Calculated properties

Ir(CH2CHCH2)2_ads on iridium (100); rev-vdW-DF2; net charge of the adsorbed species by Bader analysis: -0.13 e; change in work function due to adsorption of one adsorbate per 1.19 nm²: -1.07 eV; highest-frequency harmonic mode of the adsorbate: 3007 cm⁻¹
Si2H6 adsorbed on Ni-terminated δ-Ni2Si(100) (axes b < a < c) precovered with 5.7 CO per nm², A = 1.05 nm²; rev-vdW-DF2 (remark: an adsorbate has partly split; it may split as it lands); net charge of the adsorbed species by Bader analysis: 0.35 e; work function change upon adsorption, ΔΦ: -0.06 eV; highest-frequency harmonic mode of the adsorbate: 2143 cm⁻¹
adsorbed ZrCl4 on 4H-SiC(000-1):H with every surface C site bearing one H, undissociated, 1.02 molecules/nm²; r2SCAN+rVV10; net charge of the adsorbed species by Bader partitioning: -0.01 e; ΔE_vac on adsorption: 0.08 eV
HCHO adsorbate on Rh(111) precovered with ethylcyclopentadienyl at an areal density of 1.9 nm⁻², A = 1.57 nm²; rev-vdW-DF2; net charge of the adsorbed species by Bader analysis: -0.52 e; work function change upon adsorption, ΔΦ: 0.09 eV; highest-frequency harmonic mode of the adsorbate: 2866 cm⁻¹
MeOH adsorbed on diamond(111), with one H on each top C atom, undissociated, 1.14 molecules/nm²; r2SCAN+rVV10; net charge of the adsorbed species by Bader partitioning: -0.01 e; ΔE_vac on adsorption: -0.16 eV
RhCl adsorbed on Al/Rh-terminated RhAl(110) precovered with 6.9 Al(CH3) per nm², 1.01 nm² cell; rev-vdW-DF2 (remark: an adsorbed state may be short-lived); net charge of the adsorbed species by Bader analysis: -2.39 e; work function change upon adsorption, ΔΦ: 0.82 eV; highest-frequency harmonic mode of the adsorbate: 304 cm⁻¹
CH3CH surface species on a NiAl(100) slab with aluminum termination; rev-vdW-DF2; net charge of the adsorbed species by Bader analysis: -1.34 e; change in work function due to adsorption of one adsorbate per 1.0 nm²: -0.04 eV; highest-frequency harmonic mode of the adsorbate: 2949 cm⁻¹
TaCp adsorbed on Si-terminated TaSi2(10-12) precovered with 15.7 Si per nm², A = 1.53 nm²; rev-vdW-DF2 (remark: the layer has a lower arrangement that the search missed; the layer is metastable); net charge of the adsorbed species by Bader analysis: 0.81 e; work function change upon adsorption, ΔΦ: -0.39 eV; highest-frequency harmonic mode of the adsorbate: 3150 cm⁻¹